Calculated properties

When KMgPCl<sub>6</sub> (P312) (biaxial ε<sub>∥</sub> = +3.6%, (10-10) plane) is calculated with r²SCAN (remark: doubtful: two programs disagree under PBEsol), the minimum first-shell distance around P is 2.271 Å and the maximum distance from P to its first-shell neighbors is 2.635 Å. We ran r²SCAN on Ga<sub>4</sub>NP<sub>2</sub>As (Cm) and found that its minimum first-shell distance around P is 2.300 Å and its maximum distance from P to its first-shell neighbors is 2.373 Å. We ran r²SCAN on RuPSe (P2<sub>1</sub>/c) and found that its minimum first-shell distance around P is 2.393 Å and its maximum distance from P to its first-shell neighbors is 2.403 Å. We ran GGA-PBEsol on SrTaP<sub>2</sub>O<sub>8</sub> (C2/m) and found that its minimum first-shell distance around P is 1.508 Å and its maximum distance from P to its first-shell neighbors is 1.565 Å. We ran r²SCAN on Y<sub>6</sub>P<sub>3</sub>TeS<sub>2</sub> (C2/m) and found that its minimum first-shell distance around P is 2.705 Å and its maximum distance from P to its first-shell neighbors is 2.835 Å. We ran r²SCAN on Ga<sub>3</sub>Al<sub>2</sub>N<sub>4</sub>P (Cm) and found that its minimum first-shell distance around P is 2.237 Å and its maximum distance from P to its first-shell neighbors is 2.275 Å. We ran r²SCAN on monoclinic nickel diphosphide and found that its minimum first-shell distance around P is 2.193 Å and its maximum distance from P to its first-shell neighbors is 2.222 Å. We ran r2SCAN+D3(BJ) on Zr<sub>4</sub>P<sub>2</sub>Se<sub>3</sub>S (Pm) and found that its minimum first-shell distance around P is 2.629 Å and its maximum distance from P to its first-shell neighbors is 2.649 Å. We ran r²SCAN on BaNbP2O8 (C2/m) and found that its minimum first-shell distance around P is 1.509 Å and its maximum distance from P to its first-shell neighbors is 1.550 Å.